| Formula | Case | Functional | Remark | Result |
|---|---|---|---|---|
| amorphous 2:1:2 indium-gallium-zinc oxide | In atom (bonded to 5 O; 3.76 Å from the defect) at an O vacancy holding one H (charge -1; as H on metal; the missing O was bonded to 3 In and 1 Ga; nearest metals Ga at 1.8 Å, In at 2.2 Å, In at 2.4 Å, In at 2.5 Å and Ga at 3.4 Å) | LAK on r²SCAN geometries | such values missed their lab check, which had only other elements; a learned potential made the glass; it may ionize in a larger cell; metals trap two of the electrons, and in HSE06 such forms are almost never as stable as charge +1 | quadrupole coupling C_Q of ¹¹⁵In -198 MHz |
| amorphous indium-zinc oxide (1:2 In:Zn) | O atom (neighbours Zn at 2.07 Å (which has 3 O), Zn at 2.07 Å (4 O), Zn at 2.11 Å (5 O), Zn at 2.13 Å (5 O), Zn at 2.32 Å (5 O); 2.67 Å from the defect) at an O vacancy (charge 0; the missing O was bonded to 4 Zn; nearest metals Zn at 1.4 Å, Zn at 1.6 Å, Zn at 1.7 Å, Zn at 2.3 Å and Zn at 3.1 Å), smeared by 1 eV, energy axis anchored to the peak position measured for ZnO | LAK with a full core hole on r²SCAN geometries | not checked against measurements; a learned potential made the glass | peak cross-section of the O K-edge absorption (1st of 4 peaks) 1.32 Mb; peak cross-section of the O K-edge absorption (2nd of 4 peaks) 0.68 Mb; peak cross-section of the O K-edge absorption (3rd of 4 peaks) 0.50 Mb; peak cross-section of the O K-edge absorption (4th of 4 peaks) 0.41 Mb |